Relaxed structures from a DFT study of C on O's site in a stack of monoclinic HfO2(010) between TiN(001) electrodes with 7.5 more O per nm²

They can include metastable forms and reference structures, such as a clean host or a free molecule. Learned potentials proposed many of the starting structures, and made any amorphous part.

A periodic cell (CHf56N60O127Ti60), relaxed in r2SCAN:
304
Lattice="10.59 0 0 3.6134 10.0883 0 0.1705 -0.6816 30.7804" pbc="T T T"
Ti 1.583 4.234 0.029
Ti 12.767 8.477 0.04
Ti 3.896 5.96 0.052
Ti 3.303 1.721 0.167
N 10.105 4.828 0.22
N 5.963 5.477 0.246
N 8.298 7.228 0.162
N 9.598 0.361 0.34
N 1.23 2.16 0.322
N 7.591 3.084 0.335
N 3.598 3.848 0.3
N 12.444 6.369 0.267
N 4.272 7.972 0.343
N 10.717 8.881 0.258
N 5.315 1.429 0.358
N 6.593 9.693 0.352
Ti 10.035 4.715 2.138
Ti 8.331 7.22 2.106
Ti 7.705 3.009 2.237
Ti 9.465 0.487 2.296
N 7.404 0.907 2.258
Ti 5.357 1.331 2.338
Ti 1.186 2.171 2.314
N 12.106 4.274 2.277
N 8.03 5.137 2.297
Ti 5.991 5.532 2.284
N 3.913 5.944 2.31
Ti 12.42 6.375 2.316
N 12.755 8.462 2.326
Ti 10.671 8.898 2.258
Ti 6.609 9.677 2.326
N 0.94 0.044 2.367
N 3.276 1.742 2.352
N 9.751 2.607 2.391
N 5.649 3.441 2.391
Ti 3.624 3.856 2.369
N 10.363 6.797 2.382
N 6.307 7.607 2.388
Ti 4.256 8.034 2.367
N 8.65 9.295 2.366
Ti 12.087 4.289 4.434
Ti 0.915 0.067 4.486
N 9.451 0.488 4.46
Ti 7.398 0.906 4.473
N 5.345 1.326 4.486
Ti 3.291 1.746 4.459
N 1.219 2.175 4.458
Ti 9.741 2.622 4.46
N 7.711 3.02 4.485
Ti 5.678 3.437 4.491
N 3.589 3.853 4.467
N 10.067 4.699 4.455
Ti 8.046 5.108 4.486
N 5.985 5.525 4.473
Ti 3.91 5.951 4.473
N 12.425 6.377 4.471
Ti 10.363 6.794 4.46
N 8.343 7.203 4.491
Ti 6.323 7.613 4.511
N 4.231 8.049 4.477
Ti 12.732 8.464 4.454
N 10.699 8.881 4.459
Ti 8.668 9.28 4.485
N 6.601 9.727 4.486
N 0.93 0.072 6.593
Ti 9.441 0.481 6.604
N 3.265 1.771 6.576
Ti 1.209 2.225 6.618
N 9.759 2.606 6.577
N 5.654 3.44 6.619
Ti 3.564 3.868 6.574
N 12.102 4.294 6.558
N 8.047 5.103 6.561
Ti 5.99 5.527 6.629
N 3.908 5.958 6.637
N 10.381 6.763 6.649
Ti 4.196 8.046 6.577
N 12.762 8.459 6.553
N 8.66 9.294 6.553
Ti 6.632 9.732 6.632
N 7.392 0.905 6.69
Ti 5.33 1.326 6.652
Ti 7.739 3.002 6.687
Ti 12.42 6.368 6.657
N 6.303 7.628 6.669
Ti 10.705 8.892 6.71
Ti 10.078 4.681 6.836
Ti 8.374 7.186 6.807
N 9.482 0.385 8.589
N 5.187 1.461 8.603
N 1.224 2.213 8.593
N 3.547 3.935 8.6
N 4.221 8.053 8.647
N 10.832 8.811 8.608
N 6.588 9.743 8.622
N 7.692 3.019 8.686
N 5.966 5.534 8.682
N 12.448 6.415 8.703
N 8.305 7.06 8.721
Ti 0.901 0.091 8.778
N 10.112 4.673 8.784
Ti 5.646 3.427 8.903
Ti 3.923 5.941 8.893
Ti 6.236 7.665 8.914
Ti 7.503 0.85 9.018
Ti 3.158 1.965 9.165
Ti 10.382 6.892 9.289
Ti 12.81 8.395 9.27
Ti 9.703 2.63 9.513
Ti 12.149 4.184 9.463
Ti 8 5.108 9.583
Ti 8.325 9.86 9.697
O 1.062 0.398 10.523
O 6.44 0.363 10.47
O 8.655 1.312 10.609
O 2.734 3.069 10.674
O 5.577 3.318 10.684
O 3.74 0.856 10.788
O 10.906 3.104 10.828
O 3.942 5.884 10.844
O 11.341 7.828 10.803
O 6.064 7.952 10.812
O 9.345 6.197 10.861
O 8.628 3.755 10.98
O 11.986 5.314 11.008
O 13.661 8.424 11.021
O 6.921 5.547 11.08
O 8.567 8.612 11.089
Hf 4.83 9.137 11.938
Hf 10.282 4.739 11.979
Hf 5.192 4.787 11.996
Hf 10.287 9.175 12.031
Hf 12.89 6.817 12.131
Hf 7.604 7.096 12.197
Hf 2.994 1.995 12.373
Hf 8.335 2.132 12.394
O 6.825 0.879 13.02
O 1.502 0.798 13.057
O 4.448 3.296 13.281
O 11.392 5.891 13.31
O 6.115 5.992 13.339
O 9.757 3.32 13.431
O 11.695 8.368 13.376
O 6.386 8.458 13.373
O 1.857 3.261 13.541
O 7.095 3.367 13.491
O 3.496 5.698 13.483
O 8.767 5.762 13.451
O 3.71 8.234 13.456
O 9.056 8.303 13.469
O 4.147 0.848 13.649
O 9.42 0.841 13.598
Hf 5.733 1.993 14.403
Hf 11.038 1.963 14.428
Hf 10.268 6.989 14.534
Hf 4.927 6.997 14.575
Hf 12.913 9.269 14.85
Hf 3.081 4.217 14.925
Hf 8.368 4.28 14.919
Hf 7.613 9.33 14.856
O 0.391 0.254 15.57
O 5.711 0.297 15.566
O 9.993 5.35 15.726
O 4.699 5.368 15.821
O 11.491 7.906 15.937
O 6.129 7.954 15.943
O 1.659 2.841 16.014
O 4.33 2.854 15.95
O 6.958 2.887 15.994
O 9.599 2.863 15.995
O 8.85 7.951 15.975
O 3.486 7.908 16.054
O 7.329 5.434 16.203
O 3.045 0.266 16.345
O 8.349 0.277 16.297
O 12.651 5.347 16.254
Hf 10.269 9.299 17.023
Hf 5.834 4.226 17.074
Hf 11.02 4.219 17.079
Hf 4.897 9.305 17.064
Hf 7.579 7.212 17.404
Hf 8.378 1.947 17.491
Hf 3.065 1.976 17.476
Hf 12.811 6.998 17.507
O 1.334 0.921 18.16
O 6.647 0.88 18.163
O 11.126 5.915 18.263
O 4.521 3.335 18.506
O 9.788 3.302 18.549
O 8.963 8.466 18.493
O 7.14 3.257 18.615
O 1.855 3.359 18.612
O 6.422 5.798 18.617
O 3.658 8.365 18.568
O 6.248 8.411 18.577
O 11.608 8.393 18.553
O 3.379 5.861 18.788
O 3.96 0.894 18.966
O 9.276 0.863 18.958
C 7.995 5.913 18.971
Hf 5.697 1.916 19.633
Hf 9.984 6.929 19.643
Hf 10.997 1.932 19.659
Hf 4.908 7.009 19.688
Hf 8.339 4.132 20.137
Hf 3.13 4.21 20.065
Hf 7.562 9.241 20.076
Hf 12.837 9.227 20.062
O 0.385 0.187 20.749
O 5.666 0.208 20.759
O 10.033 5.244 20.774
O 4.794 5.306 20.841
O 1.681 2.807 21.122
O 6.932 2.778 21.149
O 11.378 7.828 21.066
O 6.142 7.855 21.134
O 9.642 2.748 21.209
O 4.306 2.826 21.167
O 3.497 7.833 21.189
O 8.766 7.887 21.239
O 12.707 5.287 21.448
O 3.02 0.21 21.548
O 8.315 0.188 21.557
O 7.45 5.204 21.651
Hf 11.03 4.175 22.202
Hf 10.206 9.227 22.24
Hf 5.737 4.199 22.259
Hf 4.912 9.249 22.251
Hf 12.798 6.966 22.647
Hf 3.047 1.923 22.656
Hf 8.329 1.9 22.681
Hf 7.517 6.978 22.696
O 6.607 0.843 23.401
O 1.318 0.87 23.368
O 11.148 5.851 23.413
O 5.851 5.869 23.501
O 1.807 3.306 23.747
O 4.464 3.313 23.694
O 9.756 3.331 23.68
O 11.605 8.346 23.734
O 6.307 8.377 23.735
O 7.089 3.275 23.788
O 3.653 8.379 23.759
O 8.959 8.367 23.753
O 3.225 5.9 24.035
O 3.961 0.884 24.149
O 9.248 0.864 24.143
O 8.547 5.901 24.059
Hf 10.954 1.942 24.827
Hf 4.879 7.018 24.843
Hf 10.197 6.971 24.814
Hf 5.661 1.933 24.865
Hf 3.035 4.2 25.166
Hf 8.31 4.223 25.176
Hf 12.836 9.238 25.305
Hf 7.524 9.263 25.303
O 10.817 0.306 26.039
O 5.538 0.29 26.122
O 9.525 2.918 26.23
O 11.477 7.861 26.236
O 6.12 7.972 26.211
O 1.611 2.778 26.325
O 6.879 2.845 26.345
O 4.284 2.988 26.281
O 4.475 5.528 26.288
O 9.813 5.462 26.274
O 8.814 7.907 26.304
O 12.449 5.236 26.396
O 7.188 5.314 26.42
O 3.524 7.945 26.446
O 2.866 0.349 26.673
O 8.134 0.259 26.69
Hf 10.241 9.092 27.333
Hf 4.969 9.261 27.35
Hf 10.97 4.139 27.525
Hf 5.69 4.393 27.594
Hf 8.294 2.046 27.682
Hf 2.804 6.43 27.729
Hf 8.291 6.479 27.746
Hf 3.16 2.087 27.792
O 10.012 2.611 28.619
O 4.921 2.79 28.713
O 11.661 5.676 28.653
O 6.587 5.908 28.719
O 9.95 7.467 28.746
O 0.624 0.297 28.941
O 1.921 3.269 28.908
O 7.243 3.39 28.922
O 9.235 5.025 28.864
O 4.041 5.332 28.898
O 7.673 8.113 28.905
O 13.007 7.903 29.041
O 5.251 8.173 29.048
O 6.311 -0.18 29.119
O 3.313 0.734 29.204
O 8.525 0.769 29.241
Ti 10.236 1.385 30.04
Ti 10.579 6.116 30.143
Ti 8.878 8.59 30.22
Ti 6.425 7.056 30.251
Ti 8.196 4.326 30.433
Ti 5.77 2.819 30.459
Ti 4.823 9.275 30.556
Ti 7.471 0.28 30.701

A periodic cell (CHf56N60O127Ti60, net moment 0.4 μB), relaxed in HSE06:
304
Lattice="10.59 0 0 3.6134 10.0883 0 0.1705 -0.6816 30.7804" pbc="T T T"
Ti 1.633 4.278 0.036
Ti 3.898 5.925 0.057
Ti 12.733 8.435 0.074
Ti 3.288 1.73 0.178
N 10.103 4.871 0.245
N 8.275 7.279 0.188
N 3.588 3.847 0.329
N 5.988 5.497 0.259
N 12.447 6.369 0.282
N 10.732 8.815 0.293
N 9.584 0.355 0.366
N 5.301 1.411 0.379
N 1.229 2.137 0.352
N 7.585 3.071 0.36
N 4.279 7.973 0.376
N 6.547 9.707 0.381
Ti 10.006 4.739 2.089
Ti 8.326 7.231 2.105
Ti 9.476 0.451 2.276
N 7.396 0.89 2.256
Ti 5.357 1.293 2.303
Ti 1.145 2.206 2.312
Ti 7.673 2.987 2.332
N 12.092 4.263 2.286
N 8.026 5.148 2.304
Ti 5.989 5.564 2.285
N 3.924 5.926 2.312
N 12.758 8.463 2.344
Ti 10.655 8.909 2.263
N 0.918 0.055 2.388
N 3.272 1.756 2.366
N 9.763 2.591 2.402
N 5.635 3.442 2.385
Ti 3.677 3.833 2.401
Ti 12.431 6.356 2.376
N 10.347 6.787 2.41
N 6.302 7.599 2.4
Ti 4.252 8.013 2.364
N 8.65 9.296 2.373
Ti 6.592 9.686 2.373
Ti 12.064 4.33 4.425
Ti 0.935 0.015 4.488
N 9.432 0.481 4.465
Ti 7.393 0.944 4.475
N 5.344 1.316 4.481
Ti 3.294 1.676 4.459
N 1.225 2.156 4.452
Ti 9.709 2.651 4.456
N 7.713 3.023 4.473
Ti 5.7 3.389 4.484
N 3.575 3.855 4.457
N 10.06 4.691 4.455
Ti 8.044 5.071 4.48
N 5.985 5.509 4.473
Ti 3.899 5.989 4.473
N 12.412 6.372 4.477
Ti 10.365 6.756 4.458
N 8.331 7.205 4.485
Ti 6.341 7.662 4.503
N 4.227 8.043 4.472
Ti 12.712 8.403 4.455
N 10.702 8.862 4.457
Ti 8.637 9.291 4.493
N 6.597 9.717 4.484
N 3.259 1.772 6.549
N 9.772 2.588 6.548
N 12.089 4.274 6.534
N 8.043 5.108 6.534
N 12.768 8.461 6.541
N 8.663 9.284 6.546
N 0.915 0.071 6.583
Ti 9.463 0.472 6.604
Ti 1.196 2.258 6.612
Ti 7.705 2.978 6.604
N 5.639 3.436 6.601
Ti 3.592 3.847 6.557
Ti 5.974 5.535 6.631
N 3.908 5.946 6.625
Ti 12.418 6.336 6.586
N 10.367 6.748 6.635
N 6.3 7.607 6.647
Ti 4.173 8.023 6.553
Ti 6.62 9.728 6.583
N 7.387 0.88 6.684
Ti 5.32 1.314 6.689
Ti 10.699 8.905 6.689
Ti 8.385 7.16 6.835
Ti 10.06 4.665 6.857
N 9.48 0.402 8.565
N 5.158 1.474 8.576
N 1.252 2.202 8.561
N 3.52 3.925 8.561
N 5.963 5.506 8.63
N 4.224 8.049 8.619
N 10.859 8.783 8.568
N 6.59 9.727 8.601
N 7.675 3 8.659
N 12.425 6.373 8.698
N 8.29 7.022 8.695
Ti 0.908 0.051 8.759
N 10.121 4.637 8.759
Ti 5.689 3.426 8.875
Ti 3.889 5.967 8.873
Ti 6.192 7.673 8.92
Ti 7.528 0.815 8.989
Ti 3.123 2.014 9.142
Ti 12.844 8.383 9.226
Ti 10.452 6.917 9.26
Ti 9.669 2.636 9.526
Ti 12.127 4.233 9.467
Ti 8.001 5.148 9.598
Ti 4.665 -0.211 9.716
O 6.433 0.314 10.406
O 1.054 0.378 10.483
O 8.631 1.323 10.584
O 2.699 3.067 10.64
O 5.565 3.343 10.631
O 3.727 0.884 10.76
O 10.88 3.117 10.788
O 3.924 5.877 10.774
O 9.337 6.185 10.807
O 11.303 7.826 10.798
O 6.033 7.948 10.777
O 8.616 3.754 10.951
O 11.959 5.31 10.999
O 6.909 5.555 11.032
O 13.641 8.416 10.98
O 8.525 8.617 11.065
Hf 4.795 9.133 11.927
Hf 10.247 4.747 11.98
Hf 5.141 4.792 11.97
Hf 10.249 9.168 12.025
Hf 12.842 6.854 12.138
Hf 7.574 7.097 12.197
Hf 2.954 1.982 12.37
Hf 8.295 2.125 12.385
O 1.444 0.793 13.023
O 6.77 0.88 12.975
O 4.417 3.281 13.235
O 11.343 5.918 13.291
O 6.068 6.02 13.263
O 6.356 8.469 13.328
O 9.724 3.305 13.405
O 3.457 5.68 13.39
O 8.732 5.749 13.423
O 3.656 8.222 13.42
O 11.655 8.379 13.372
O 1.814 3.241 13.513
O 7.062 3.353 13.471
O 9.011 8.286 13.454
O 9.36 0.847 13.617
O 4.087 0.851 13.666
Hf 5.695 1.984 14.412
Hf 10.998 1.951 14.435
Hf 4.893 7.007 14.552
Hf 10.212 6.987 14.559
Hf 3.049 4.21 14.883
Hf 8.341 4.239 14.913
Hf 7.576 9.306 14.88
Hf 12.87 9.276 14.875
O 5.688 0.265 15.548
O 0.366 0.235 15.557
O 4.695 5.297 15.62
O 9.986 5.314 15.683
O 4.292 2.848 15.935
O 11.443 7.914 15.943
O 6.101 7.986 15.877
O 1.637 2.844 15.991
O 9.581 2.846 15.987
O 6.947 2.866 15.966
O 3.468 7.89 16.027
O 8.782 7.917 16.01
O 7.324 5.399 16.183
O 8.322 0.262 16.332
O 12.676 5.337 16.255
O 3.03 0.274 16.353
Hf 11.014 4.215 17.068
Hf 5.741 4.259 17.051
Hf 4.907 9.297 17.062
Hf 10.207 9.295 17.058
Hf 3.039 1.978 17.486
Hf 8.329 1.96 17.498
Hf 12.798 7.005 17.505
Hf 7.493 7.062 17.465
O 5.696 6.014 18.089
O 1.32 0.925 18.152
O 6.615 0.908 18.159
O 11.122 5.921 18.195
O 9.774 3.309 18.534
O 4.465 3.357 18.499
O 3.641 8.394 18.544
O 8.942 8.504 18.542
O 7.097 3.309 18.62
O 1.825 3.359 18.618
O 6.277 8.428 18.591
O 11.595 8.39 18.588
C 8.424 5.887 18.883
O 3.954 0.936 18.989
O 9.259 0.892 18.98
O 3.132 5.954 18.974
Hf 5.694 1.965 19.647
Hf 4.875 7.009 19.635
Hf 10.137 6.966 19.631
Hf 10.991 1.946 19.664
Hf 3.112 4.227 20.08
Hf 8.422 4.192 20.114
Hf 7.595 9.265 20.059
Hf 12.868 9.25 20.085
O 0.407 0.205 20.748
O 5.691 0.246 20.774
O 4.85 5.284 20.761
O 10.158 5.27 20.843
O 1.705 2.823 21.134
O 6.163 7.867 21.112
O 4.332 2.846 21.186
O 6.962 2.81 21.165
O 9.676 2.771 21.224
O 3.519 7.879 21.231
O 8.808 7.895 21.215
O 11.468 7.882 21.163
O 3.045 0.219 21.571
O 8.338 0.229 21.573
O 2.208 5.266 21.575
O 7.475 5.272 21.57
Hf 5.771 4.224 22.228
Hf 11.077 4.198 22.243
Hf 4.948 9.253 22.241
Hf 10.236 9.263 22.241
Hf 3.071 1.932 22.656
Hf 8.358 1.931 22.681
Hf 7.548 7.009 22.663
Hf 12.831 7 22.678
O 1.342 0.876 23.378
O 6.642 0.872 23.418
O 5.883 5.892 23.475
O 11.2 5.867 23.482
O 4.502 3.337 23.702
O 9.79 3.338 23.712
O 6.339 8.385 23.739
O 1.846 3.292 23.794
O 7.123 3.311 23.793
O 3.687 8.39 23.794
O 8.984 8.389 23.755
O 11.626 8.372 23.787
O 3.268 5.928 24.093
O 8.574 5.925 24.058
O 3.993 0.911 24.172
O 9.275 0.886 24.176
Hf 10.988 1.936 24.838
Hf 4.92 7.023 24.844
Hf 10.22 7 24.826
Hf 5.694 1.954 24.861
Hf 3.075 4.22 25.17
Hf 8.349 4.25 25.174
Hf 7.561 9.282 25.299
Hf 12.868 9.253 25.325
O 5.575 0.303 26.129
O 10.857 0.309 26.069
O 6.152 7.994 26.215
O 9.559 2.95 26.265
O 4.318 3.015 26.306
O 4.511 5.548 26.326
O 9.832 5.486 26.304
O 8.838 7.929 26.33
O 11.5 7.881 26.273
O 1.633 2.778 26.365
O 6.91 2.858 26.355
O 12.488 5.223 26.444
O 7.219 5.317 26.445
O 3.554 7.955 26.489
O 8.164 0.273 26.726
O 2.905 0.355 26.702
Hf 10.267 9.112 27.351
Hf 5.013 9.256 27.361
Hf 10.996 4.139 27.532
Hf 5.718 4.385 27.595
Hf 8.325 2.064 27.688
Hf 2.83 6.437 27.749
Hf 3.181 2.104 27.798
Hf 8.322 6.482 27.758
O 10.043 2.615 28.659
O 4.93 2.806 28.739
O 11.658 5.683 28.681
O 6.609 5.923 28.74
O 9.953 7.474 28.777
O 1.941 3.278 28.94
O 7.265 3.388 28.928
O 9.232 5.037 28.917
O 4.06 5.341 28.932
O 0.639 0.263 28.975
O 7.698 8.118 28.95
O 13.023 7.88 29.099
O 5.287 8.175 29.09
O 6.362 -0.191 29.166
O 3.322 0.762 29.233
O 8.554 0.798 29.27
Ti 10.283 1.361 30.016
Ti 10.571 6.081 30.137
Ti 8.92 8.578 30.215
Ti 6.455 7.021 30.26
Ti 5.735 2.807 30.488
Ti 8.126 4.267 30.465
Ti 4.845 9.224 30.592
Ti 7.494 0.375 30.73

A periodic cell (CHf56N60O127Ti60, net moment 2 μB), relaxed in HSE06:
304
Lattice="10.59 0 0 3.6134 10.0883 0 0.1705 -0.6816 30.7804" pbc="T T T"
Ti 1.629 4.254 0.061
Ti 3.91 5.939 0.085
Ti 12.739 8.457 0.078
Ti 3.292 1.744 0.198
N 10.097 4.878 0.249
N 8.29 7.261 0.184
N 1.225 2.152 0.348
N 3.591 3.849 0.321
N 5.979 5.512 0.255
N 12.435 6.382 0.291
N 10.724 8.863 0.29
N 9.623 0.343 0.367
N 5.303 1.423 0.382
N 7.546 3.11 0.372
N 4.28 7.977 0.377
N 6.565 9.692 0.382
Ti 10.004 4.736 2.113
Ti 8.333 7.241 2.11
N 7.398 0.915 2.241
Ti 9.464 0.492 2.275
Ti 5.349 1.309 2.339
Ti 1.171 2.197 2.336
Ti 7.675 2.991 2.287
N 12.094 4.282 2.278
N 8.026 5.156 2.313
Ti 5.989 5.579 2.332
N 3.91 5.943 2.311
Ti 12.421 6.353 2.349
N 12.755 8.465 2.344
Ti 10.68 8.927 2.29
N 0.934 0.046 2.394
N 3.268 1.754 2.366
N 9.75 2.609 2.402
N 5.633 3.448 2.398
Ti 3.659 3.867 2.41
N 10.354 6.792 2.413
N 6.307 7.612 2.396
Ti 4.23 8.027 2.393
N 8.638 9.306 2.39
Ti 6.601 9.658 2.353
Ti 12.059 4.277 4.425
Ti 0.894 0.093 4.482
N 9.443 0.487 4.459
Ti 7.391 0.911 4.471
N 5.339 1.333 4.484
Ti 3.297 1.727 4.46
N 1.212 2.17 4.457
Ti 9.72 2.637 4.451
N 7.704 3.037 4.482
Ti 5.681 3.44 4.488
N 3.576 3.852 4.465
N 10.062 4.698 4.453
Ti 8.044 5.111 4.484
N 5.982 5.522 4.47
Ti 3.902 5.955 4.471
N 12.413 6.387 4.472
Ti 10.351 6.798 4.459
N 8.333 7.211 4.488
Ti 6.336 7.633 4.516
N 4.229 8.057 4.478
Ti 12.714 8.468 4.455
N 10.691 8.871 4.461
Ti 8.676 9.271 4.492
N 6.593 9.739 4.485
N 3.258 1.775 6.548
Ti 3.574 3.882 6.549
N 12.088 4.296 6.547
N 8.041 5.117 6.53
Ti 4.147 8.042 6.532
N 12.762 8.461 6.545
N 8.646 9.3 6.54
N 0.923 0.067 6.576
Ti 9.432 0.511 6.605
Ti 1.204 2.251 6.59
N 9.757 2.603 6.551
N 5.64 3.445 6.599
Ti 5.974 5.555 6.594
N 3.895 5.966 6.632
Ti 12.405 6.33 6.61
N 10.369 6.753 6.629
Ti 6.635 9.712 6.607
N 7.383 0.905 6.702
Ti 5.318 1.329 6.668
Ti 7.716 2.982 6.653
N 6.301 7.626 6.663
Ti 10.72 8.918 6.658
Ti 10.062 4.668 6.835
Ti 8.391 7.172 6.831
N 9.478 0.399 8.562
N 5.159 1.478 8.576
N 1.241 2.217 8.561
N 3.525 3.932 8.565
N 4.214 8.061 8.62
N 10.848 8.798 8.573
N 6.581 9.757 8.594
Ti 0.901 0.077 8.745
N 7.671 3.044 8.655
N 5.959 5.527 8.65
N 12.415 6.397 8.689
N 8.299 7.028 8.693
N 10.105 4.646 8.759
Ti 5.656 3.451 8.865
Ti 3.893 5.97 8.857
Ti 6.176 7.655 8.881
Ti 7.507 0.796 8.979
Ti 3.126 2.011 9.126
Ti 12.847 8.39 9.203
Ti 10.434 6.925 9.26
Ti 12.122 4.215 9.44
Ti 9.661 2.65 9.513
Ti 7.987 5.147 9.561
Ti 4.659 -0.202 9.695
O 6.42 0.328 10.412
O 1.048 0.388 10.479
O 8.617 1.325 10.572
O 2.691 3.076 10.636
O 5.548 3.339 10.63
O 3.72 0.888 10.754
O 10.87 3.113 10.786
O 3.899 5.89 10.793
O 9.318 6.197 10.817
O 11.296 7.829 10.801
O 6.033 7.946 10.776
O 8.607 3.755 10.954
O 11.943 5.312 10.98
O 6.902 5.545 11.036
O 13.633 8.423 10.971
O 8.519 8.629 11.064
Hf 5.143 4.799 11.943
Hf 4.794 9.134 11.898
Hf 10.238 4.748 11.955
Hf 10.242 9.174 12.01
Hf 12.842 6.837 12.094
Hf 7.567 7.096 12.163
Hf 2.958 1.996 12.348
Hf 8.299 2.13 12.369
O 1.456 0.801 13.018
O 6.776 0.887 12.977
O 4.42 3.297 13.24
O 11.343 5.914 13.277
O 6.067 6.013 13.266
O 6.343 8.465 13.337
O 9.728 3.311 13.406
O 3.449 5.704 13.418
O 8.731 5.757 13.437
O 3.653 8.245 13.417
O 11.64 8.381 13.381
O 1.823 3.249 13.515
O 7.075 3.352 13.483
O 9.005 8.295 13.452
O 9.367 0.851 13.61
O 4.101 0.861 13.651
Hf 5.704 1.993 14.396
Hf 11.008 1.952 14.412
Hf 4.886 7.011 14.519
Hf 10.219 6.987 14.527
Hf 7.576 9.32 14.84
Hf 12.869 9.273 14.849
Hf 3.054 4.218 14.876
Hf 8.353 4.249 14.905
O 0.361 0.244 15.556
O 5.69 0.277 15.551
O 4.693 5.322 15.652
O 9.993 5.326 15.691
O 4.295 2.855 15.932
O 6.096 7.972 15.889
O 1.64 2.843 15.993
O 6.949 2.873 15.981
O 9.584 2.854 15.995
O 3.459 7.899 16.026
O 8.774 7.943 15.997
O 11.432 7.912 15.952
O 7.336 5.405 16.201
O 3.025 0.267 16.338
O 8.318 0.256 16.333
O 12.669 5.337 16.263
Hf 5.742 4.26 17.038
Hf 4.891 9.305 17.045
Hf 10.209 9.297 17.037
Hf 11.017 4.214 17.062
Hf 7.468 7.13 17.399
Hf 3.049 1.975 17.468
Hf 8.34 1.959 17.488
Hf 12.795 7.004 17.494
O 1.329 0.921 18.15
O 6.624 0.9 18.165
O 11.11 5.92 18.223
O 5.789 5.981 18.157
O 4.485 3.34 18.497
O 9.789 3.299 18.546
O 3.645 8.385 18.542
O 8.943 8.383 18.542
O 7.129 3.328 18.635
O 1.841 3.35 18.614
O 6.278 8.437 18.58
O 11.59 8.38 18.607
C 8.386 5.809 18.811
O 3.159 5.936 18.943
O 3.972 0.909 18.968
O 9.268 0.888 18.978
Hf 5.696 1.952 19.645
Hf 4.875 7.001 19.639
Hf 11.014 1.936 19.656
Hf 10.185 6.988 19.676
Hf 3.118 4.219 20.078
Hf 7.584 9.259 20.069
Hf 12.88 9.255 20.085
Hf 8.434 4.108 20.168
O 0.415 0.2 20.748
O 5.693 0.218 20.762
O 4.836 5.282 20.779
O 10.124 5.264 20.829
O 1.705 2.82 21.131
O 6.162 7.86 21.104
O 11.45 7.852 21.13
O 4.337 2.831 21.18
O 6.973 2.784 21.166
O 9.673 2.762 21.232
O 3.511 7.874 21.233
O 8.804 7.864 21.196
O 2.187 5.27 21.546
O 3.048 0.211 21.567
O 8.343 0.202 21.583
O 7.473 5.251 21.552
Hf 5.769 4.208 22.238
Hf 11.082 4.189 22.252
Hf 4.949 9.242 22.256
Hf 10.232 9.253 22.257
Hf 3.073 1.925 22.669
Hf 8.359 1.902 22.715
Hf 7.547 6.988 22.672
Hf 12.844 6.982 22.695
O 1.342 0.87 23.377
O 6.638 0.857 23.416
O 5.885 5.878 23.468
O 11.198 5.858 23.469
O 4.501 3.323 23.698
O 9.793 3.318 23.709
O 6.342 8.372 23.731
O 8.982 8.368 23.74
O 1.846 3.291 23.785
O 7.125 3.295 23.792
O 3.691 8.371 23.796
O 11.63 8.358 23.767
O 8.572 5.901 24.048
O 3.268 5.905 24.084
O 3.992 0.897 24.168
O 9.273 0.867 24.189
Hf 10.215 6.983 24.831
Hf 10.99 1.929 24.858
Hf 5.69 1.951 24.882
Hf 4.92 7.003 24.857
Hf 3.073 4.203 25.197
Hf 8.348 4.234 25.197
Hf 12.87 9.237 25.345
Hf 7.558 9.275 25.311
O 5.583 0.286 26.119
O 10.864 0.29 26.066
O 6.152 7.981 26.208
O 9.562 2.93 26.267
O 4.321 2.983 26.304
O 4.518 5.519 26.309
O 9.837 5.469 26.289
O 8.84 7.915 26.321
O 11.495 7.872 26.256
O 1.642 2.772 26.358
O 6.921 2.844 26.354
O 7.222 5.312 26.447
O 12.492 5.219 26.45
O 3.558 7.935 26.489
O 2.912 0.34 26.708
O 8.177 0.252 26.752
Hf 10.267 9.097 27.361
Hf 5.019 9.241 27.375
Hf 11 4.131 27.557
Hf 5.723 4.389 27.627
Hf 8.325 2.055 27.717
Hf 3.186 2.094 27.826
Hf 2.829 6.427 27.779
Hf 8.326 6.478 27.77
O 10.049 2.598 28.657
O 11.663 5.679 28.687
O 6.619 5.916 28.742
O 4.933 2.803 28.75
O 9.959 7.47 28.772
O 1.942 3.278 28.938
O 7.268 3.399 28.928
O 9.247 5.029 28.906
O 4.073 5.337 28.932
O 7.696 8.113 28.939
O 0.639 0.253 28.97
O 13.015 7.887 29.093
O 5.285 8.156 29.088
O 6.335 -0.188 29.156
O 3.314 0.751 29.245
O 8.53 0.813 29.314
Ti 10.292 1.344 30.031
Ti 10.58 6.079 30.164
Ti 8.904 8.574 30.215
Ti 6.441 7.014 30.282
Ti 5.721 2.839 30.52
Ti 8.133 4.303 30.467
Ti 4.849 9.218 30.597
Ti 7.444 0.344 30.748
